Calculated properties

Calculations on Ca1 Mg1 S8 W2 (space group I-4) with PBEsol yield a directionally averaged hole effective mass (harmonic mean) of 0.961 m0.

With PBEsol, we obtain for Ag1 Al2 Cu1 Se4 (space group I-4) a directionally averaged hole effective mass (harmonic mean) of 0.346 m0, a polycrystalline shear modulus in the Voigt-Reuss-Hill approximation of 23.19 GPa, an aggregate Young's modulus Y (VRH) of 62.42 GPa, a C11 of 87.78 GPa and a C12 of 56.97 GPa.

Calculations on ScInBi2O6 (space group R3) (+6.75% shear strain between [0001] and [11-20]) with r2SCAN (remark: doubtful) yield a directionally averaged hole effective mass (harmonic mean) of 2.932 m0.

Calculations on HT-clinoenstatite MgSiO3 (+1.5% biaxial strain in the (001) plane, other dimensions held) with PBE yield a directionally averaged hole effective mass (harmonic mean) of 3.682 m0, an E_strained − E_unstrained of 3.292 meV per atom and an average in-plane normal stress (+ tensile, − compressive) of 3.030 GPa.